First-principles data

Q: What does r2SCANh give for Y₃ThH₆ (R3̄m) (remark: the crystal is unstable)?
A: The energy to give off H2 is 2.33 eV per molecule.

Q: What does DFT-r2SCAN give for ScIrH₃ (P4/mbm) (remark: the crystal is unstable)?
A: The energy to give off H2 is -0.08 eV per molecule.

Q: What does DFT-r2SCAN give for LaH₂ (Pnma) (remark: the crystal is unstable)?
A: The energy to give off H2 is 1.75 eV per molecule.

Q: What does DFT-r2SCAN give for MgBeH₄ (Cmcm) (remark: the crystal is unstable)?
A: The energy to give off H2 is 0.20 eV per molecule.

Q: What does DFT-r2SCAN give for Y7Mg2H10 (I4/mmm) (remark: the crystal is unstable)?
A: The energy to give off H2 is 2.35 eV per molecule.

Task: estimate the r2SCANh result for PrY₃H₆ (P3̄m1) (remark: the crystal is unstable).
Answer: energy to give off H2 2.39 eV per molecule

Task: estimate the DFT-r2SCAN result for La4RhH8 (Pm-3m) (remark: the crystal is unstable).
Answer: energy to give off H2 -4.61 eV per molecule

Q: What does r2SCANh give for beta-KSiH3 (Pnma) (remark: the crystal is unstable)?
A: The energy to give off H2 is 0.35 eV per molecule.

Task: estimate the DFT-r2SCAN result for RbKLiAlH₆ (R3̄m).
Answer: energy to give off H2 1.03 eV per molecule and mass that the first step gives off as H2 2.86 %

Task: estimate the DFT-r2SCAN result for perovskite KMgH₃.
Answer: energy to give off H2 1.13 eV per molecule and mass that the first step gives off as H2 0.76 %

Task: estimate the DFT-r2SCAN result for RbK3Na2Al2H12 (P4/nmm).
Answer: energy to give off H2 1.11 eV per molecule and mass that the first step gives off as H2 3.20 %

Q: What does DFT-r2SCAN give for TiNiH₃ (Cmcm)?
A: The energy to give off H2 is 0.06 eV per molecule and the mass that the first step gives off as H2 is 1.53 %.